alpha-ZnP2O6 (C2/c, monoclinic) was studied in r2SCAN, where its averaged Zn self-IFC equals 147 N/m, its averaged P self-IFC equals 1017 N/m and its averaged O self-IFC equals 392 N/m.
Within r2SCAN+rVV10 and PBEsol+U, Mg5MnSb4 (P3m1) (remark: signs depend on the cell's orientation) is found to have a piezoelectric constant d15 of 4.3 pC/N, a piezoelectric constant d22 of -3.0 pC/N, a piezoelectric constant d31 of 1.4 pC/N and a piezoelectric constant d33 of -2.4 pC/N.
Within r2SCAN+rVV10, NbIrS4 (Pmn2_1, orthorhombic) (at 300 K) is found to have a phonon frequency at 50% of cumulative κ_lat (grain size 100 nm) of 80 cm⁻¹ and a phonon frequency at 90% of cumulative κ_lat (grain size 100 nm) of 157 cm⁻¹.
Sr2Cu(BO3)2 (C2/m) (at 300 K) was studied in r2SCAN, where its phonon frequency at 50% of cumulative κ_lat (grain size 100 nm) equals 82 cm⁻¹ and its phonon frequency at 90% of cumulative κ_lat (grain size 100 nm) equals 231 cm⁻¹.